| compound | space group | case | functional | remark | result | observed |
|---|---|---|---|---|---|---|
| aluminum phosphate | I$\bar{4}$ | neutral P antisite on the Al site, biaxial ε$_∥$ = -1% on (001), 48 atoms/cell | DFT (LDA) | - | calculated largest spacing between adjacent energy levels near the Fermi level 2.912 eV; calculated highest occupied to lowest unoccupied eigenvalue gap 2.912 eV | undoped AlPO4 (phase not stated): optical gap = 8.1 eV |
| Ta$_2$W$_2$Mo | I4mm | - | DFT-PBE | - | DOS within ~0.2 eV of E$_F$ 0.514 states/eV per atom; arithmetic mean of the Voigt and Reuss shear moduli 104.6 GPa; Young's modulus (Voigt–Reuss–Hill average) 276.1 GPa; elastic constant C$_{11}$ 424.7 GPa; elastic constant C$_{12}$ 170.8 GPa; elastic constant C$_{13}$ 171.7 GPa | - |
| Ge$_3$C | P$\bar{4}$m2 | Al substituting for C, sublattice concentration 1/8 | DFT-PBEsol | - | DOS within ~0.4 eV of E$_F$ 0.130 states/eV per atom | - |
| W$_2$Mo | - | (001)-oriented slab, ~14 Å thick, outermost W replaced by Ru | DFT-PBEsol | - | work function φ 4.48 eV | - |
| MgCu$_2$GeTe$_4$ | I$\bar{4}$ | neutral Cu-site vacancy (site 1 of 2), 32-atom cell, chemical potentials of the pure elements | PBE+D3 | doubtful: it includes the strain energy of another functional's geometry | E$_{form}$ 0.25 eV | - |
| BaSr$_2$Zr$_2$SnO$_9$ | Cmmm | - | DFT-r2SCAN | - | electron effective mass 0.88 m₀ | - |
| Ta3Nb3PN5 | C2 | - | DFT-PBEsol | - | formation energy from the elements -1.12 eV per atom | - |
| rock-salt hafnium carbide | - | (110) face, t$_{film}$ = 8.1 Å | DFT-PBEsol | doubtful: it includes the strain energy of another functional's geometry | specific surface energy 3.93 J m⁻² | HfC (phase not stated): mean surface energy = 2.13 J/m² (1723 K, multiphase equilibrium) |
| W$_2$Mo$_2$S$_5$Se$_3$ | - | I substituting for Se (site 2 of 3) in a sheet, doped with 16.7% iodine | HSEsol | doubtful | ionization energy 4.68 eV | - |
| WMoSi$_4$ | C2/m | - | PET-MAD-S 1.6 (machine-learned potential) | without LO-TO splitting | highest phonon wavenumber at q = 0 (without LO–TO splitting) 435 1/cm | - |
| Sr$_2$MgReO$_6$ | Fm$\bar{3}$m | N substituting for O, sublattice concentration 1/24 | DFT-r2SCAN | doubtful: it includes the strain energy of another functional's geometry | substitution energy E$_{sub}$ 2.99 eV | - |
| TiTaC | Imma | - | PBE+rVV10L | - | DOS within ~0.4 eV of E$_F$ 0.624 states/eV per atom | - |